{"compound": "Li4SO", "space_group": "#123", "method": "PBEsol", "remark": "doubtful: the cell and its end members may not have kept one structure", "mixing enthalpy with respect to Fm-3m Li2O and Fm-3m Li2S [meV atom⁻¹]": 123.6}